Simulation summary

Mg-Ni-Ag compound Mg2NiAg (space group #225); r²SCAN; electronic density of states near the Fermi level (within about 0.2 eV): 0.417 states/eV per atom; Fermi velocity averaged over the Fermi surface: 8.145 10⁵ m/s; VRH shear modulus G: 33.81 GPa; polycrystalline Young's modulus (Hill): 89.40 GPa; second-order elastic constant C11: 102.7 GPa; second-order elastic constant C12: 74.32 GPa
Ba-Ir-Ni-Ag compound BaIrNiAg (space group #160); r2SCAN+rVV10; electronic density of states near the Fermi level (within about 0.2 eV): 0.623 states/eV per atom; Fermi velocity averaged over the Fermi surface: 2.591 10⁵ m/s
CaZn3Ge (calcium zinc germanide) (space group #99); WC; electronic density of states near the Fermi level (within about 0.2 eV): 0.253 states/eV per atom
TaV5Rh2 (space group P-4m2); HSE03+SOC; electronic density of states near the Fermi level (within about 0.2 eV): 0.482 states/eV per atom
Mg-Ir-In compound MgIr2In (space group #225); PBEsol; electronic density of states near the Fermi level (within about 0.2 eV): 0.292 states/eV per atom; Fermi velocity averaged over the Fermi surface: 8.823 10⁵ m/s; Drude plasma energy ħω_p averaged over directions: 6.348 eV; ρ_0λ averaged over transport directions: 11.45 10⁻¹⁶ Ω m²
Ru-Ni compound Ru3Ni2 (space group #65); OFR2; electronic density of states near the Fermi level (within about 0.2 eV): 1.296 states/eV per atom
AlIn4N2Sb3 (space group #160); PBEsol; electronic density of states near the Fermi level (within about 0.2 eV): 0.280 states/eV per atom
V3PtN (vanadium platinum nitride) (space group #221); HSE06; electronic density of states near the Fermi level (within about 0.2 eV): 0.662 states/eV per atom
Ag2CuIn (space group P4/mmm); SCAN; electronic density of states near the Fermi level (within about 0.2 eV): 0.275 states/eV per atom; Fermi velocity averaged over the Fermi surface: 12.13 10⁵ m/s
Si3C (space group C2/m), +0.75% biaxial strain in the (001) plane; r²SCAN; electronic density of states near the Fermi level (within about 0.2 eV): 0.183 states/eV per atom
Zr-Au-Zn compound ZrAuZn4 (space group #191); r2SCAN+SOC; electronic density of states near the Fermi level (within about 0.2 eV): 0.382 states/eV per atom
Ba-Pd-Al-Ga compound BaPdAlGa (space group #160); r2SCAN+SOC; electronic density of states near the Fermi level (within about 0.2 eV): 0.718 states/eV per atom; Fermi velocity averaged over the Fermi surface: 3.916 10⁵ m/s
MgVCl6 (magnesium vanadium chloride) (space group #148), lattice parameters set to MgCrCl6 values; PBEsol+U; electronic density of states near the Fermi level (within about 0.2 eV): 0.483 states/eV per atom; electron spin polarization in an energy window around E_F: 99.99 %; maximum site-projected spin moment: 1.304 μB
Sc-Hf compound ScHf5 (space group #189); LAK; electronic density of states near the Fermi level (within about 0.2 eV): 0.601 states/eV per atom
MnCo2Sn (space group Fm-3m); r²SCAN; electronic density of states near the Fermi level (within about 0.2 eV): 0.434 states/eV per atom; Fermi velocity averaged over the Fermi surface: 4.862 10⁵ m/s; electron spin polarization in an energy window around E_F: 17.66 %; maximum site-projected spin moment: 3.465 μB [experiment: ordered moment = 3.6 μB (L2_1, for Mn)]
Li-Mg-Pd-Sn compound LiMgPdSn (space group #216); revTPSS; electronic density of states near the Fermi level (within about 0.2 eV): 0.265 states/eV per atom; Fermi velocity averaged over the Fermi surface: 9.894 10⁵ m/s